Calculations on the etch step *Cu + *Br → CuBr(g) (the Cu is an adatom, and takes Br from the terrace) on (100) surface of copper carrying 1.0 Br per nm² on the terrace (surface area of 1.01 nm² per cell) with r²SCAN+rVV10 yield an interatomic Cu-Br distance in the activated complex (bond made by the reaction) of 2.99 Å, a length of the shortest of 3 scissile Cu-Br bonds in the transition-state geometry of 2.47 Å, a length of the longest of 3 scissile Cu-Br bonds in the transition-state geometry of 3.33 Å and a ν<sub>imag</sub> of the transition state (lower bound) of 42 cm⁻¹.
Calculations on an O atom (bonded to 3 In and 1 Ga at 1.99 to 2.21 Å) in amorphous In-Ga-Zn-O (In:Ga:Zn = 4:2:3) (pristine, quenched model 4) with r2SCAN (remark: such values missed their lab check; a learned potential made the glass) yield a nuclear quadrupole coupling constant C_Q of ¹⁷O of 2.01 MHz and an EFG asymmetry parameter η of 0.59.
Calculations on the etch reaction HfF4(s) + 4 HCl(g) → HfCl4(g) + 4 HF(g) of crystalline HfF<sub>4</sub> (C2/c) with r²SCAN+rVV10 yield a ΔE<sub>rxn</sub> per atom removed (overall reaction) of 3.49 eV.
With RPBE//r²SCAN+rVV10, we obtain for the reaction In* + TiF4(g) → [1 Ti in In's place, with 1 F adsorbed]* + InF3(g) at a top In atom (originally bonded to 5 O) on bare (111) facet of bixbyite-structured In<sub>2</sub>O<sub>3</sub> (surface area of 1.78 nm² per cell) (remark: not checked against measurements) a reaction energy ΔE of the surface conversion of 1.42 eV.
With r2SCAN, we obtain for an SnS-type monolayer of SnTe (at +4% strain along the zigzag axis with the other axis held, relaxed from a polar start) (remark: not checked against measurements) a σ<sub>AC</sub> (2D stress along armchair, positive for tension) of 0.52 N/m and a stress along the zig-zag direction (2D, positive for tension) of 1.42 N/m.
Calculations on CrB-type NbB (Cmcm) with RPBE + Boltzmann transport (remark: the same calculation in r2SCAN missed its lab check) yield a ρ<sub>a</sub>(673 K), phonon-limited of 35.2 μΩ cm, a ρ<sub>b</sub>(673 K), phonon-limited of 24.8 μΩ cm, an electron-phonon resistivity at 673 K along [001] of 23.1 μΩ cm and an average electrical resistivity over crystal directions at 673 K, phonon scattering only of 26.8 μΩ cm.
With r²SCAN+rVV10, we obtain for tetragonal (P42/nmc) ZrO2 with La on 6.25% of the cation sites and Ta on 6.25% of the cation sites (clamped to the polar phase's (001) plane at -2% biaxial strain, in its own lowest orientation, one quasi-random Zr28La2Ta2O64 cell) an average effective coordination number of La of 7.9, an average bond length of La of 2.408 Å, an average effective coordination number of Zr of 6.6, an average bond length of Zr of 2.147 Å, an average effective coordination number of Ta of 4.6 and an average bond length of Ta of 1.939 Å.
With r2SCAN, we obtain for a Hf atom occupying an Al lattice site in wurtzite AlN (P6<sub>3</sub>mc) a net atomic charge of Hf from Bader analysis, defect charge state +1 of 2.34 e.
Calculations on a Ni atom occupying a Zn lattice site in wurtzite ZnO (charge +1, spin 3/2, about C3v symmetry, nucleus: Zn with 4 O at 1.95 to 2.04 Å, 3.22 Å from the atom with the most spin, mean of 3 alike) with r²SCAN on HSE06 geometries (remark: the isotropic part lacks core polarization) yield an isotropic hyperfine coupling constant of ⁶⁷Zn of -1.17 MHz and a ⁶⁷Zn dipolar hyperfine coupling T (A∥ = a<sub>iso</sub> + 2T) of 0.26 MHz.
Calculations on the reaction C6H6 → C6H5* + H* (by C-H scission, on the surface's metal atoms) on bare TiN(100) (1.16 nm² cell) with r²SCAN+rVV10 (remark: its electronic state is in doubt) yield a q<sub>B</sub>(reacting Ti, TS) from Bader charge analysis of 1.89 e, a q<sub>B</sub>(reacting C, TS) from Bader charge analysis of -0.31 e and a q<sub>B</sub>(reacting H, TS) from Bader charge analysis of -0.25 e.
With LDA on r²SCAN+rVV10 geometries, we obtain for (0001)-oriented wurtzite-type AlN between B-terminated ZrB<sub>2</sub>(0001) electrodes at zero bias (monodomain ferroelectric 8 cation layers thick, AlB<sub>2</sub>-type ZrB<sub>2</sub> constrained to its in-plane lattice, abrupt interfaces) (remark: the same calculation in HSE06 missed its lab check) an electron Schottky barrier height with polarization pointing away from the interface of 1.79 eV, an n-type SBH (polarization into the interface) of 3.08 eV, a hole Schottky barrier height with polarization pointing away from the interface of 2.57 eV and a hole barrier height for polarization directed toward the interface of 1.28 eV.
With r²SCAN+rVV10, we obtain for a freestanding (111)-oriented monoclinic HfO<sub>2</sub> (P21/c) thin film with a thickness of 5 cation layers (bare slab subjected to a biaxial strain of -1.5%) (remark: this method missed its lab check) an interlayer relaxation between cation layers 1 and 2 relative to the bulk (numbered from the surface, averaged over both faces) of 0.1 % and an interlayer relaxation between cation layers 2 and 3 relative to the bulk (numbered from the surface, averaged over both faces) of 0.4 %.
With transition-state theory on HSE06-D3(BJ)//r²SCAN+rVV10, we obtain for the reaction O-H* + SiH3Cl → O-SiH3* + HCl on methylated amorphous SiO<sub>2</sub> with 2.8 Si-CH<sub>3</sub>/nm² and 1.4 OH/nm² (model of SiOCH) (1.45 nm² slab cell, gas phase at 10 Pa) (remark: not checked against measurements; one patch of a glass that a learned potential made; the slab may have a lower form) an Arrhenius desorption energy E<sub>des</sub> of the gaseous product, T = 250 °C of 0.17 eV and a log10 of the rate coefficient for desorption of the gaseous product in s⁻¹ at 250 °C of 13.0.
With CCSD(T)//ωB97X-D3(BJ), we obtain for WH<sub>2</sub>Cl → WH<sub>2</sub> + Cl (gas phase) (remark: not checked against measurements) a 0 K bond dissociation energy of 4.41 eV.
Calculations on an O vacancy near the interface of SiO<sub>2</sub> on the ±c polar faces of 4H-SiC (0.7 Å into the amorphous SiO2 from interface 2, the C face, (000-1), of 4H-SiC against SiO2, at a site bonded to 1 C + 1 Si) with TASK (remark: one site in one model; one charge is only metastable; the same calculation in HSE06 missed its lab check) yield a +1/0 CTL referenced to the 4H-SiC VBM of -0.74 eV and a 0/-1 CTL referenced to the 4H-SiC VBM of 3.55 eV.
Calculations on Sc on Nb's site at the coherent twin boundary on (112) in Nb (Im-3m) (after sliding sideways from the ideal structure) with r2SCAN yield a net atomic charge of Sc from Bader analysis, site nearest the fault plane of 1.28 e, a d<sub>NN</sub>(Sc), site closest to fault plane of 2.874 Å, a QTAIM charge of Sc at a site remote from the fault of 1.29 e, a d<sub>NN</sub>(Sc) far from the fault of 2.928 Å and a relaxation volume Ω<sub>rel</sub> in the bulk-like region distant from the fault of 3.9 Å3.
Calculations on Pca2₁ ZrO<sub>2</sub> with 6.25% Ti on the cation sites (-2% biaxially strained (111) film, disorder represented by a single Zr<sub>30</sub>Ti<sub>2</sub>O<sub>64</sub> SQS, concerted polarization flip along the tetragonal pathway) with r²SCAN+rVV10 (remark: this method missed its lab check; real films switch at far lower fields) yield an E<sub>c</sub>,int from the path's maximum slope, forward direction of 8.5 MV/cm and an intrinsic coercive field for backward switching, from the steepest slope of the energy path of 8.1 MV/cm.
With r²SCAN+rVV10 on rev-vdW-DF2 geometries, we obtain for Ti single atom on defective free-standing 1H-TaS<sub>2</sub> monolayer with one missing Ta atom (remark: this method missed its lab check; noisy, as this method makes the sheet falsely magnetic) an E<sub>b</sub> at the lowest-energy site, relative to the free atom (positive = bound) of 11.08 eV and a lowest-energy-site energy with respect to an adatom on the pristine monolayer of -5.30 eV.
With harmonic transition-state theory on RPBE//rev-vdW-DF2, we obtain for Cl loss from SiH<sub>3</sub>Cl* to give SiH<sub>3</sub>* and Cl* on the Si-terminated (112) facet of tetragonal-phase MoSi<sub>2</sub> already carrying 12.1 O adatoms per nm² (in-plane cell area 1.24 nm²) (remark: the surface itself rearranges; the layer has a lower arrangement that the search missed; may include a further rebuilding of the surface) a base-10 logarithm of the forward reaction rate constant in s⁻¹ at 200 °C of -2.6, a base-10 logarithm of the forward reaction rate constant in s⁻¹ at 300 °C of 0.0, a base-10 logarithm of the forward reaction rate constant in s⁻¹ at 400 °C of 1.9 and a log10 of the reverse rate constant in s⁻¹ at 300 °C, per site at unit coverages of 3.4.
With RPBE//rev-vdW-DF2, we obtain for Al(N(CH3)2)2Cp adsorbed on Al-terminated θ-CuAl2(001) (remark: the same calculation in rev-vdW-DF2 missed its lab check on binding energies) a Gibbs free energy change on adsorption (harmonic) at 200 °C and 10 Pa of 0.66 eV, a Gibbs free energy change on adsorption (harmonic) at 300 °C and 10 Pa of 0.99 eV and a Gibbs free energy change on adsorption (harmonic) at 400 °C and 10 Pa of 1.32 eV.
With HISS + transition-state theory with r²SCAN prefactors, we obtain for V_O in amorphous In-Ga-Zn-O (In:Ga:Zn = 10:1:1 at. ratio) (S2 (177-atom structural model)) (remark: a learned potential made the glass; not checked against measurements; the highest saddle's energy is only estimated) a defect diffusivity at 100 °C in charge state +2, as log10(D in cm²/s) of -21.0, a defect diffusivity at 200 °C in charge state +2, as log10(D in cm²/s) of -17.0, a defect diffusivity at 300 °C in charge state +2, as log10(D in cm²/s) of -14.4 and a defect diffusivity at 400 °C in charge state +2, as log10(D in cm²/s) of -12.6.
With r²SCAN+rVV10, we obtain for a loss peak (mostly the Si-H stretch of SiH bonded to three Si) in the infrared difference spectrum (after less before, reacting groups only, field normal to the surface, 20 cm-1 line width) of the step SiH3Cl(g) → SiH3* + Cl* (at two bonded surface atoms (bare Si and bare Si)) on otherwise H-covered Si(110) (1.3 nm² cell) (remark: not checked against measurements; this method's intensities are noisy on Si and Ge, and weak ones by twofold or more; the product may have lower forms) an IR band strength lost per cell, taken as that of one line with the same peak amplitude of 13 km/mol.
Calculations on Hf2Si (I4/mcm) with HSE06 (remark: not checked against measurements) yield a ballistic conductance per unit area across the (001) plane of 0.483 ×10¹⁵ S/m², a ballistic conductance per unit area across the (100) plane of 0.252 ×10¹⁵ S/m², a ballistic conductance per unit area across the (110) plane of 0.246 ×10¹⁵ S/m², a ballistic conductance per unit area across the (101) plane of 0.423 ×10¹⁵ S/m², a ballistic conductance per unit area across the (111) plane of 0.385 ×10¹⁵ S/m² and a direction-averaged specific Sharvin conductance of 0.347 ×10¹⁵ S/m².
With HSE06 on r²SCAN geometries, we obtain for an In atom (neighbours O at 2.07, 2.10 and 2.14 Å; nearest metal Zn at 2.90 Å; 1.77 Å from the defect) with the most spin in its sphere at an O vacancy (charge +1; the missing O was bonded to 2 In and 2 Zn; nearest metals In at 1.8 Å, Zn at 2.3 Å, Zn at 2.6 Å, In at 2.6 Å and Zn at 3.3 Å) in amorphous In-Zn oxide (In:Zn = 2:1) (remark: not checked against measurements; a learned potential made the glass; it may ionize in a larger cell; this method's Ga and In couplings were 30 to 70% too small in two measured radicals; the isotropic part lacks core polarization; this form is never the stable one in HSE06) an isotropic part of the ¹¹⁵In hyperfine tensor of 4516 MHz, a smallest-magnitude principal value of the ¹¹⁵In hyperfine tensor of 4425 MHz, a middle eigenvalue of the In-115 hyperfine matrix (ordered by magnitude) of 4427 MHz and a ¹¹⁵In HFCC (largest-magnitude principal component) of 4697 MHz.
With HSE06 (partly with r²SCAN force constants) + T-matrix and Boltzmann transport, we obtain for an As atom occupying an O lattice site in wurtzite BeO (P6<sub>3</sub>mc) (defects of charge -1, no scattering by free electrons or holes, mean over crystal directions) (remark: the same calculation in r2SCAN missed its lab check on dopants that give free carriers; the defect's scattering is probably a little low; the change in the bonds probably reaches beyond the atoms calculated) a defect concentration at which κ<sub>latt</sub>(300 K) is 10% below its defect-free value of 4.4e+18 cm⁻³ and a defect concentration at which κ<sub>latt</sub>(300 K) is 50% below its defect-free value of 5.2e+19 cm⁻³.
With HSE06, we obtain for a-In-Ga-Zn-O (In:Ga:Zn = 2:3:1) containing an H_i defect (S3 (174-atom structural model)) (remark: a learned potential made the glass; the activation energy is too high, to judge by measurements) a macroscopic migration barrier, highest saddle on the easiest long-range path minus deepest-site energy, q = +1 of 1.31 eV.
With DD-RSH-CAM, we obtain for a P atom occupying an O lattice site in C-type Sc<sub>2</sub>O<sub>3</sub> a shortest P–O separation, defect charge +5 of 1.56 Å, an off-center distance of the P dopant, charge state +5 of 2.16 Å, a shortest P–O separation, defect charge +1 of 1.72 Å, an off-center distance of the P dopant, charge state +1 of 0.93 Å, a shortest P–Sc separation, defect charge -1 of 2.31 Å and an off-center distance of the P dopant, charge state -1 of 0.45 Å.
With rev-vdW-DF2, we obtain for N2-for-Se substitution in a suspended 2H-MoSe2 monolayer (remark: the same atoms are lower as another defect; a lower bound, as the guest's own compounds aren't counted; not checked against measurements) a formation energy at q = 0 under molybdenum-rich conditions with N<sub>2</sub> gas as the nitrogen source of 1.98 eV and a formation energy at q = 0 under selenium-rich conditions with N<sub>2</sub> gas as the nitrogen source of 2.90 eV.
Calculations on the etch step *IrF + *F → IrF2(g) (the Ir is an adatom, and takes F from the terrace) on (111) surface of iridium carrying 3.9 F per nm² on the terrace (surface area of 1.02 nm² per cell) with RPBE//r²SCAN+rVV10 (remark: not checked against measurements; the open-shell product is less sure) yield a reaction energy to the separated products of 3.14 eV and a desorption energy of the gas-phase product from its most stable adsorbed configuration found of 2.84 eV.
Calculations on the formation of CO* and H* from HCO* on the Mo/N-terminated β-Mo<sub>2</sub>N(001) slab with RPBE//rev-vdW-DF2 yield an activation energy from the adsorbed reactant of 0.34 eV.
With r2SCAN, we obtain for a free-standing 0.67 nm thick (110) film of Mo (Im-3m) (3 layers of atoms, upper face decorated with ordered chlorine adatoms (7.1 nm⁻²), J ∥ [001], T = 300 K) (remark: not checked against measurements; the adsorbed atoms are so close that they probably repel and overlap) a G<sub>ball</sub>/W of 9.11 G₀/nm, an area-normalized ballistic conductance of 1.06 ×10¹⁵ S/m², a bulk-normalized ballistic conductance per area of 0.857, a (σ/τ)/(σ/τ)_bulk at equal constant τ of 0.537 and a ballistic conductance relative to the clean film along the same crystal direction of 0.711.
With r2SCAN, we obtain for a vanadium atom occupying a Ga lattice site in InGaZnO<sub>4</sub> (P2/m) (cation-ordered cell, M = 1 μB at charge +1, M = 2 μB at charge 0) (remark: one charge would lose its carrier to a band; from an extrapolated curve; such values missed their lab check) a Franck–Condon shift d<sub>FC</sub> in charge state 0, from the geometry of charge state +1 of 0.86 eV and an electron–phonon coupling strength (Huang–Rhys factor) in charge state 0, from the geometry of charge state +1 of 25.